First-principles data

Within DFT-r2SCAN, Ta2SeS2 [P21/m] is found to have a wavelength (dip in reflectance) of 660 nm and a reflectance (dip in reflectance) of 30 %.

Within DFT-r2SCAN, NiAs-type CrTe is found to have a wavelength (dip in reflectance) of 560 nm and a reflectance (dip in reflectance) of 19 %.

intermetallic MnPtCuGa [F4̄3m, cubic] was studied in DFT-r2SCAN, where its wavelength (dip in reflectance) equals 440 nm and its reflectance (dip in reflectance) equals 34 %.

Sc₃Ni₄Sn₂Si₂ (scandium nickel tin silicide) [Immm, orthorhombic] was studied in DFT-r2SCAN, where its wavelength (dip in reflectance) equals 650 nm and its reflectance (dip in reflectance) equals 48 %.

Within DFT-r2SCAN, intermetallic Sr₂AgAu [P2₁/m, monoclinic] is found to have a wavelength (dip in reflectance) of 460 nm and a reflectance (dip in reflectance) of 46 %.

intermetallic CaPd₄Al₈ [I4/mmm, tetragonal] was studied in DFT-r2SCAN, where its wavelength (dip in reflectance) equals 580 nm and its reflectance (dip in reflectance) equals 49 %.

Within DFT-r2SCAN, intermetallic ScMg₂Ni [I4/mmm, tetragonal] is found to have a wavelength (dip in reflectance) of 420 nm and a reflectance (dip in reflectance) of 49 %.

intermetallic Sr₂Cu₆Al₃ [R3̄c, rhombohedral] was studied in DFT-r2SCAN, where its wavelength (dip in reflectance) equals 420 nm and its reflectance (dip in reflectance) equals 46 %.

TiCrB (titanium chromium boride) [C2/m, monoclinic] was studied in DFT-r2SCAN, where its wavelength (dip in reflectance) equals 410 nm and its reflectance (dip in reflectance) equals 52 %.

Sr4Pd3Ga [Pmm2] was studied in DFT-r2SCAN, where its wavelength (dip in reflectance) equals 420 nm and its reflectance (dip in reflectance) equals 39 %.

Au2RhIn [P4/mmm] was studied in DFT-r2SCAN, where its wavelength (dip in reflectance) equals 430 nm and its reflectance (dip in reflectance) equals 44 %.

Within r2SCAN+rVV10, La6RuIr2Br3 [C2/m] is found to have a wavelength (dip in reflectance) of 550 nm and a reflectance (dip in reflectance) of 31 %.

YNiGa6 [P4/mmm] was studied in DFT-r2SCAN, where its wavelength (dip in reflectance) equals 630 nm and its reflectance (dip in reflectance) equals 57 %.

RhInGa [P-62m] was studied in DFT-r2SCAN, where its wavelength (dip in reflectance) equals 410 nm and its reflectance (dip in reflectance) equals 42 %.

Within DFT-r2SCAN, Ni2TiAl [Fm-3m] is found to have a wavelength (dip in reflectance) of 460 nm and a reflectance (dip in reflectance) of 43 %.

Within DFT-r2SCAN, Sc₄InC₂Bi [P6̄m2, hexagonal] is found to have a wavelength (dip in reflectance) of 410 nm and a reflectance (dip in reflectance) of 37 %.

intermetallic Ti₂V₃Ru [P6₃/mmc, hexagonal] was studied in DFT-r2SCAN, where its wavelength (dip in reflectance) equals 490 nm and its reflectance (dip in reflectance) equals 54 %.

Within r2SCAN+rVV10, intermetallic Ba₄RhCu₂Zn [P6̄m2, hexagonal] is found to have a wavelength (dip in reflectance) of 400 nm and a reflectance (dip in reflectance) of 37 %.

Y₂InC (yttrium indium carbide) [P6₃/mmc, hexagonal] was studied in DFT-r2SCAN, where its wavelength (dip in reflectance) equals 400 nm and its reflectance (dip in reflectance) equals 29 %.

Within DFT-r2SCAN, intermetallic NiRhBi₂ [P3̄m1, trigonal] is found to have a wavelength (dip in reflectance) of 520 nm and a reflectance (dip in reflectance) of 48 %.

Within DFT-r2SCAN, Ir₂In₂B (iridium indium boride) [Immm, orthorhombic] is found to have a wavelength (dip in reflectance) of 470 nm and a reflectance (dip in reflectance) of 31 %.

Within DFT-r2SCAN, Mg2ZrZn [Pmmm] is found to have a wavelength (dip in reflectance) of 410 nm and a reflectance (dip in reflectance) of 41 %.

Within DFT-r2SCAN, intermetallic Sr₃Ag₄Au₂ [C2/m, monoclinic] is found to have a wavelength (dip in reflectance) of 750 nm and a reflectance (dip in reflectance) of 49 %.

intermetallic Mg₈RhAg₂ [C2/m, monoclinic] was studied in DFT-r2SCAN, where its wavelength (dip in reflectance) equals 650 nm and its reflectance (dip in reflectance) equals 64 %.